First-principles data

Ir2AsPO8 (Imm2) was studied in r2SCAN (remark: doubtful: the cell and its end members may not have kept one structure), where its alloy formation enthalpy from the I41md parent compounds IrAsO4 and IrPO4 equals 7.885 meV per atom.